DFT results

## Ti4TaMo3C6 [P1]
r²SCAN results
density of electronic states g(E) within roughly 0.4 eV on either side of the Fermi level: 0.416 states/eV per atom
mixing enthalpy with respect to C2/m Ti2Ta2C3 and C2/m Ti2Mo2C3: 1.743 meV per atom

## NaSr2Ta3O9 [P-3m1], neutral Ta vacancy (site 2 of 2), 30-atom cell
PBEsol results
density of electronic states g(E) within roughly 0.4 eV on either side of the Fermi level: 0.389 states/eV per atom

## orthorhombic Ba2Pd3As3 [Immm]
rev-vdW-DF2 results
density of electronic states g(E) within roughly 0.4 eV on either side of the Fermi level: 0.384 states/eV per atom

## tetragonal V3B2 [P4/mbm], F_B defect, 1 in 12
LDA results
density of electronic states g(E) within roughly 0.4 eV on either side of the Fermi level: 0.427 states/eV per atom